formula, case, method, remark, result
bare Cu(111), "reaction Ru(EtCp)2 → Ru(EtCp)* + EtCp* (Ru(EtCp)2 = bis(ethylcyclopentadienyl)ruthenium) at a full inhibitor layer of benzotriazole (bound by benzotriazole → C6H4N3* + ½ H2; 4.7 per nm²), 1.48 nm² cell", optB88-vdW//r²SCAN+rVV10, "not checked against measurements; a surface atom is drawn up, over an unknown barrier; from a constrained structure, not a true saddle", "transition-state energy (relative to the separated reactants) 3.35 eV; activation barrier (from the adsorbed state) 4.11 eV; shift of the transition-state energy by the inhibitor (inhibited less uninhibited surface, each at its best site) 3.58 eV"
amorphous InGaZnO4 (cooled at 3 K/ps), "In atom (bonded to 4 O; 3.80 Å from the defect) at an O vacancy (charge +2; the missing O was bonded to 2 In, 1 Ga and 1 Zn; nearest metals Zn at 2.0 Å, In at 2.4 Å, Ga at 2.6 Å, In at 2.8 Å and Zn at 3.2 Å)", LAK on r²SCAN geometries, "such values missed their lab check, which had only other elements; a learned potential made the glass", quadrupole coupling C_Q of ¹¹⁵In -211 MHz
reaction MoF5(g) + 5/2 chd(g) → Mo(s) + 5/2 C6H6(g) + 5 HF(g), "chd: 1,3-cyclohexadiene", ωB97M(2) with measured sublimation enthalpies, the same calculation in ωB97M-V missed its lab check, reaction enthalpy at 298 K -1.07 eV
α-Al2O3, "substitutional fluorine impurity at the oxygen site, charge 0, spin 1/2, about C2 symmetry, nucleus: Al with 5 O at 1.82 to 2.02 Å, with the most spin, mean of 2 alike", HSE06 hybrid DFT, this charge is never the stable one, quadrupole coupling eQVzz/h of ²⁷Al -5.07 MHz; field-gradient asymmetry η 0.28; net spin on the atom (in its Voronoi cell) 0.212 electrons; net s spin on the atom (in its PAW sphere) 0.061 electrons; net p spin on the atom (in its PAW sphere) 0.051 electrons; net d spin on the atom (in its PAW sphere) 0.015 electrons
H-covered Si(001)-2×1 with unrebonded SB steps, "reaction SiHCl3(g) + H* → SiHCl2* + HCl(g) (exchange with a surface group; the two bonds swap partners) at a surface Si atom at a step's edge, 4.73 nm² cell", ωB97M-V//r²SCAN+rVV10, not checked against measurements, "adsorption energy before reaction (negative if bound) -0.39 eV; reaction energy (from the separated reactants to the separated products) 0.81 eV; reaction energy (from the separated reactants to the adsorbed products, before desorption) 0.59 eV; desorption energy of the gaseous product 0.22 eV"
4H-SiC with SiO2 films on its polar faces, C atom (bonded to 4 Si at 1.85 to 1.92 Å; 3.2 Å from the defect's centre; 1.4 Å into the 4H-SiC from the interface at the Si face (0001) of 4H-SiC) at Si on C's site (charge +1; spin moment 1 μB; 1.2 Å into the 4H-SiC from the interface at the Si face (0001) of 4H-SiC) in a stack, HSE06 hybrid DFT, one small model of the interface, intrinsic-atomic-orbital (IAO) charge of C (ground state) -1.06 e
interstitial H near the interfaces of HfO2 on an interfacial SiO2 layer on Si(001), "0.7 Å into the Si from interface 1, the upper (001) face of Si against SiO2, bonded to 2 Si at charge +1, bonded to 1 Si at charge -1", r2SCAN meta-GGA, one site in one model; shallow levels aren't counted, stable charge with the Fermi level at the VBM of Si 1 e; stable charge with the Fermi level at the CBM of Si -1 e
the gas-phase dissociation Si(SiMe3)Cl3 → SiCl3 + SiMe3, -, r²SCAN-D4//ωB97X-D3(BJ), not checked against measurements, bond dissociation energy at 0 K 3.30 eV
"In-Ga-Zn oxide (amorphous, 1:1:4 metal atomic ratio)", "Zn atom (neighbours O at 1.90, 1.92, 1.94 and 2.12 Å; nearest metal Zn at 2.66 Å; 3.96 Å from the defect) at interstitial H (charge 0; as H on metal; nearest metals Zn at 1.7 Å, Zn at 2.0 Å, Zn at 3.0 Å, Zn at 3.2 Å and In at 3.3 Å)", LAK on r²SCAN geometries, a learned potential made the glass; the structure isn't a minimum in HSE06; the isotropic part lacks core polarization; this form is never the stable one in HSE06, isotropic ⁶⁷Zn hyperfine coupling -8.6 MHz; principal ⁶⁷Zn hyperfine value (smallest in size) -7.4 MHz; principal ⁶⁷Zn hyperfine value (middle in size) -7.9 MHz; principal ⁶⁷Zn hyperfine value (largest in size) -10.5 MHz
wurtzite AlN with Mg on 16.7% of the cation sites and Hf on 16.7% of the cation sites, "stress-free, one quasi-random Al32Mg8Hf8N48 cell", HSE06 hybrid DFT, the same calculation in r2SCAN+rVV10 missed its lab check, optical permittivity perpendicular to c 4.60; optical permittivity along c 4.83
gas-phase reaction IrCl2 → IrCl + Cl, -, PBE0-D3(BJ), spin-orbit coupling is treated only roughly, Ir-Cl distance to the leaving ligand in the reactant 2.175 Å; total Wiberg-Mayer bond order to the leaving ligand 0.91; relaxed force constant of the bond that breaks 308 N/m; Bader charge on the leaving ligand in the reactant -0.39 e; electronic dissociation energy to unrelaxed fragments 415 kJ/mol
"Ir(111), with a quarter layer of O in fcc hollows (2×2)", "C atom (in C5MoO5; bonded to O, and to 3 Ir of the surface) of reacted Mo(CO)6 (split into C5MoO5 (on Ir and O) and CO (on Ir)), coverage 0.98 per nm²", r²SCAN+rVV10, other products may be lower, bond length C-O 1.24 Å; shortest bond length C-Ir (to the surface) 2.00 Å; longest bond length C-Ir (to the surface) 2.11 Å; height above the adsorbate-free surface's top heavy atom 0.1 Å